crystal & symmetry & theory & E(VB) − E(VB−1) [eV] \\
\hline
K4CuAgSb2 & C2/m & r²SCAN+rVV10 & 0.31 \\
La6Sb4O12Se3 & Fd-3m & r²SCAN & 0.95 \\
Tl2Sc2SnSe6 & C2/m & r²SCAN+rVV10 & 0.49 \\
Na3NO4 & Pbca & r²SCAN & 0.00 \\